DFT results

Formula, Symmetry, Theory, Result
Zr₅In₃, Cmmm, hybrid DFT (HSE06), N(E) within ~0.2 eV of E_F 0.614 states/eV per atom
RbK2Cu3As2, R-3m, DFT (r2SCAN), c13 19.85 GPa; c33 49.47 GPa; c44 18.60 GPa; polycrystalline Poisson's ratio ν (Hill average) 0.278; aggregate compressional wave velocity V_P 3.316 km/s; transverse elastic wave velocity in the polycrystal 1.838 km/s